Calculated properties

HSE gives rutile CoF2 (-3.6% biaxial strain in the (001) plane) a magnetic moment of 0.00 μ_B/atom.

GGA-PBE gives ZrTi2MoSi8 (space group C222, no. 21) (-3.6% uniaxial strain along [001]) a cell parameter a of 8.407 Å, a b lattice parameter of 8.746 Å, a c-axis lattice parameter of 4.668 Å, a D_calc of 4.912 g cm⁻³, a nearest-neighbor distance averaged over all atoms of 2.545 Å and a minimum first-shell coordination distance d_min of Zr of 2.653 Å.

HSE gives Ga2AlAs2Sb (space group I-4m2, no. 119) a calculated electronic band gap of 0.95 eV.

vdW-DF-cx+U predicts that ZnGaAlO4 (space group Imma, no. 74) has a calculated Eg^dir of 3.659 eV.

GGA-PBEsol predicts that ZrAgSi2 (space group P4/nmm) (+3.6% shear strain between [110] and [001]) has a calculated electronic band gap of 0.00 eV.

GGA-PBEsol gives wurtzite AlAs (space group P63mc, no. 186) (+1.5% shear strain between [0001] and [11-20]) a low-frequency dielectric constant of 11.6. Measurements on unstrained AlAs (zincblende, F-43m) find a static permittivity of 10.1 (298 K).

AM05 predicts that defect chalcopyrite CdGa2S4 (space group I-4) has a calculated Eg^dir of 2.252 eV. In experiments on it, the smallest direct gap is 3.25 eV (thiogallate, 300 K, forbidden transition, optical).

MACE-MPA-0 (machine-learned potential) gives MgZn4O5 (space group R3m) (remark: without LO-TO splitting) a top zone-centre optical mode of 548 cm⁻¹.

GGA-PBEsol gives Ni2MgSn (space group Fm-3m, no. 225) a N(E) within ~0.2 eV of EF of 0.492 states/eV per atom, a ⟨vF⟩ of 6.572 10⁵ m/s, an arithmetic mean of the Voigt and Reuss shear moduli of 53.23 GPa, a VRH Young's modulus of 140.4 GPa, an elastic modulus C11 of 162.3 GPa and an elastic modulus C12 of 113.0 GPa.

MACE-MPA-0 (machine-learned potential) gives SnGe (space group P63/mmc) (at 4.5 GPa) a mean atomic volume of 23.2 A^3/atom.

WC predicts that BaNi2GeIn (space group I4mm, no. 107) (remark: doubtful: it includes the strain energy of another functional's geometry) has a ΔHf of -0.33 eV per atom.

revTPSS predicts that Hf3Co4Ni2Si6 (space group F222, no. 22) (+1% biaxial strain in the (001) plane) has a N(E) within ~0.4 eV of EF of 0.615 states/eV per atom.